First-principles data

r²SCAN run on monoclinic lanthanum zirconate (La₂Zr₂O₇) in C2/m, No. 12, using the Y₂Zr₂O₇ cell parameters finished: mean NN distance = 2.015 Å, average La-site bond length (6 nearest neighbors) = 2.346 Å